First-principles data

RPBE on PBEsol geometries predicts that molybdenum interstitial at a screw dislocation with Burgers vector b = 1/2⟨111⟩ in molybdenum (Im-3m, no. 229) (b = 1/2⟨111⟩, line direction ⟨111⟩, defect spacing of 8.1 Å along the line) (remark: the same calculation in r2SCAN missed its lab check in other metals; may not be converged with the cell's size) has a segregation energy to the dislocation, sign chosen so that positive means attraction of 2.59 eV.

HSE06 on r2SCAN+rVV10 geometries gives polar orthorhombic (Pca21) ZrO2 with Sc on 6.25% of the cation sites and compensating vacancies on 1.56% of the O sites (stress-free, one quasi-random Zr30Sc2O63 cell, uniform polarization reversal through the tetragonal structure) (remark: not checked against measurements) a polarisation switching barrier of 30.2 meV per formula unit.